Calculated properties

formula & case & theory & remark & d$_{min}$(Cu–Cu) [Å] & largest bonded Cu–Cu distance [Å] & Cu–O(ads) bond length [Å] \\
\hline
uncovered (111) face of copper & surface Cu atom (bonded to 9 Cu, and to O of the adsorbate; 0.1 Å above the adsorbate-free surface's top heavy atom) beside the adsorbed product of the step MoO2Cl* → MoO2* + Cl* (earlier: MoO2Cl2 dissociates at its bond to Cl), surface coverage 1.14 nm⁻² & r2SCAN+rVV10 & the product may have lower forms & 2.47 & 2.64 & 2.03 \\